Calculated properties

Compound, Space group, System, Theory, Remark, Result
Ca8In2Bi, Immm, -, r²SCAN, -, magnitude of CQ(Bi) 278 MHz; highest nuclear quadrupole resonance frequency of bismuth 42.7 MHz
CaPt2AlSi, #119, -, r²SCAN, -, main component Vzz of the EFG tensor at Si -0.92 ×10²¹ V/m²
MnP2S8, #2, -, r2SCAN+rVV10, -, electron effective mass me* at 2° to [1−1−1] 3.9 m_e; conduction-band effective mass along the [110] axis 8.2 m_e; electron effective mass me* at 12° to [1−11] 36 m_e
Li2AgRuCl8, #10, -, r2SCAN shifted to the HSE06 gap, -, refractive index n (λ = 589 nm) 1.20
natalyite (NaVSi2O6), -, -, r2SCAN + SOC, -, m_orb(V) for M ∥ [2 0 −1] -0.039 μ_B
HfFeIr4Zn2, #123, 193Ir Mössbauer spectrum, r²SCAN, -, Ir Mössbauer ΔEQ -0.49 mm/s; main component Vzz of the EFG tensor at Ir -2.92 ×10²¹ V/m²; asymmetry parameter of the electric field gradient at Ir 0.74
EuRuOsP2, #119, 189Os Mössbauer spectrum, r²SCAN, -, nuclear quadrupole coupling constant of osmium 13.23 mm/s; main component Vzz of the EFG tensor at Os 18.6 ×10²¹ V/m²; asymmetry parameter of the electric field gradient at Os 0.00
rhombohedral LaAlO3, #167, N on the O site neighboring Sr on the La site, r²SCAN, N_O–Sr_La(+5) may not be converged, (5+/3+) CTL above the VBM -0.47 eV
Cu2In2Te3S, C2, -, r2SCAN+rVV10, -, "Te rms displacement from equilibrium along a, ⟨u_a²⟩^(1/2), at 298 K 0.110 Å; root-mean-square displacement of tellurium atoms along b at 298 K 0.108 Å; √⟨u_c²⟩ of Te at 298 K 0.106 Å; S rms displacement from equilibrium along a, ⟨u_a²⟩^(1/2), at 298 K 0.107 Å; root-mean-square displacement of sulfur atoms along b at 298 K 0.108 Å; √⟨u_c²⟩ of S at 298 K 0.109 Å"
Na3GdF7, #1, -, r²SCAN, -, n-type DOS effective mass 9.8 m_e; effective conduction band density of states (300 K) 7.7e+20 cm⁻³; hole eff. mass 5.2 m_e; valence-band density-of-states effective mass 8.8 m_e; valence-band effective DOS at 300 K 6.5e+20 cm⁻³; splitting between the top valence band and the next same-spin band 0.05 eV
Ga2Al2As2O9, #55, 600 K, r²SCAN, -, lattice thermal conductivity κL 3.6 W m-1 K-1; κL (isotopically pure) 3.6 W m-1 K-1; phonon thermal diffusivity 1.1 mm²/s; heat-capacity-weighted phonon–phonon linewidth in per cent of frequency 4.6
Rb3Pd2O6, R-3, -, HSE06, -, calculated E_gap 0.62 eV
ScMnP, #189, -, r²SCAN, -, stiffness constant D in the magnon dispersion E = Dq² 464 meV Å²; A_exch 12 pJ/m
Bi4AuTe7, #164, -, r2SCAN+rVV10, -, main component Vzz of the EFG tensor at Au 3.27 ×10²¹ V/m²; asymmetry parameter of the electric field gradient at Au 0.00; magnitude of CQ(Au) 43.3 MHz; highest nuclear quadrupole resonance frequency of gold 21.6 MHz
SrRhAuGa2, P4/nmm, 197Au Mössbauer spectrum, r²SCAN, -, Au Mössbauer ΔEQ -0.61 mm/s; main component Vzz of the EFG tensor at Au -5.74 ×10²¹ V/m²; asymmetry parameter of the electric field gradient at Au 0.00
SrMgPdCu, #160, -, r²SCAN, -, luminous transmittance of a 10 nm thick film 47 %
Ni9IrZn2, #123, 193Ir Mössbauer spectrum, r²SCAN, -, Ir Mössbauer ΔEQ -0.39 mm/s; main component Vzz of the EFG tensor at Ir -2.54 ×10²¹ V/m²; asymmetry parameter of the electric field gradient at Ir 0.00
BaAuGeTe3, P21/m, 197Au Mössbauer spectrum, r2SCAN+rVV10, -, Au Mössbauer ΔEQ -1.07 mm/s; main component Vzz of the EFG tensor at Au -9.03 ×10²¹ V/m²; asymmetry parameter of the electric field gradient at Au 0.88
V2MnPd8, #12, -, r2SCAN + SOC, -, magnetic anisotropy constant K 0.36 MJ/m³; magnetocrystalline anisotropy energy 0.12 meV per magnetic atom
D024 ZrPt3, P63/mmc, -, r2SCAN + SOC, "The undoped crystal's own electrons and holes change the coefficient by 10 μV/K or more up to 10²⁰ per cm³ at 300 K, up to 10²¹ at 600 K and up to 10²¹ at 900 K, and the second set's often at heavier doping and lower temperature too. Those values, of which some even have their sign reversed, hang on the overlap, and on giving electrons and holes the same relaxation time", undoped Seebeck coefficient at 600 K -5 μV/K; undoped Seebeck coefficient at 900 K 2 μV/K
BaSnSi3O9, #188, "La on the Ba site, in the growth limit that most favours this defect", r2SCAN with HSE06 band edges, further charges may be stable, defect formation energy at the valence band maximum (q = +1) -2.56 eV; defect formation energy at the valence band maximum (q = -1) 6.98 eV
Gd2Ti2O7, #12, -, r2SCAN + SOC, -, local orbital moment on Gd with [0.02 0 1] as the spin quantisation axis 0.015 μ_B; orbital magnetic moment of gadolinium with spins along the b axis 0.015 μ_B
Mn3Fe2, R-3m, -, r2SCAN + SOC, -, orbital moment per Fe atom (M ∥ c) 0.052 μ_B; Fe orbital moment for magnetization along the a axis 0.045 μ_B
YWC2, #62, holes, HSE06 + SOC, -, "S (900 K, doping 1e+18 cm⁻³) 0 μV/K; S (900 K, doping 1e+19 cm⁻³) 0 μV/K; S (900 K, doping 1e+20 cm⁻³) 0 μV/K; S (900 K, doping 1e+21 cm⁻³) -1 μV/K"